{"compound": "amorphous InGaZnO4 (cooled at 3 K/ps)", "system": "O atom (bonded to 1 In, 2 Ga and 1 Zn; 3.53 Å from the defect) at interstitial H (charge -1; as a hydroxyl; nearest metals Zn at 2.5 Å, Ga at 2.7 Å, Ga at 2.8 Å, Zn at 2.8 Å and In at 2.9 Å)", "method": "LAK on r²SCAN geometries", "remark": "such values missed their lab check; a learned potential made the glass; metals trap two of the electrons, and in HSE06 such forms are almost never as stable as charge +1", "¹⁷O NMR quadrupolar coupling parameter C_Q [MHz]": 2.92}